r2SCAN+rVV10 run on RbTlAu2Br6 (P21/m) finished: net spin moment = 0.0 μB/atom
r²SCAN run on SrOs2Si2 (I4/mmm) finished: net spin moment = 0.0 μB/atom
PBEsol run on LiBC3 (Cmmm) finished: net spin moment = 0.0 μB/atom
PBE run on lanthanum oxyselenide (Amm2) finished: net spin moment = 0.0 μB/atom
r2SCANh run on YMgInCl6 (P312) finished: net spin moment = 0.0 μB/atom
r²SCAN run on PaPt2Ga (P63/mmc) finished: net spin moment = 0.0 μB/atom
r2SCAN+rVV10 run on RbNi2AlO6 (P-31m) finished: net spin moment = 0.0 μB/atom
HSEsol run on TlAlI4 (P21/c) finished: net spin moment = 0.0 μB/atom
HSE06 run on Ba18Dy7Ga5O36 (P321) (remark: 4f moments left out) finished: net spin moment = 0.0 μB/atom
r²SCAN run on Na4CuP2 (R-3m) finished: net spin moment = 0.1 μB/atom
r²SCAN run on Fe3Ge4As3 (Im-3m) finished: net spin moment = 0.0 μB/atom
r²SCAN run on LuRhPdSn (F-43m) finished: net spin moment = 0.0 μB/atom
PBE run on Sm2Pt2Pb (P4/mbm) (remark: 4f moments left out) finished: net spin moment = 0.0 μB/atom
r2SCAN+rVV10 run on CsNaBe2O3 (Amm2) finished: net spin moment = 0.0 μB/atom
r²SCAN run on Cs2TlGaF6 (P-3m1) finished: net spin moment = 0.0 μB/atom
PBE run on Cs2TeF6 (P-3m1) finished: net spin moment = 0.0 μB/atom
PBE run on YPt2B (I-42d) finished: net spin moment = 0.0 μB/atom
r2SCAN+rVV10 run on lead tetrafluoride (I4/mmm) finished: net spin moment = 0.0 μB/atom
r²SCAN run on Co2InSe2 (I4/mmm) finished: net spin moment = 0.0 μB/atom
r²SCAN run on TlBa2PrCu2O7 (P4/mmm) (remark: 4f moments left out) finished: net spin moment = 0.0 μB/atom
r²SCAN run on CuAu2O4 (P4/m) finished: net spin moment = 0.0 μB/atom
r²SCAN run on Mn3As (Pm-3n) finished: net spin moment = 0.8 μB/atom
PBE run on CsMoTeO6 (Imma) finished: net spin moment = 0.0 μB/atom
r²SCAN run on LaRh6As4 (P-6m2) finished: net spin moment = 0.0 μB/atom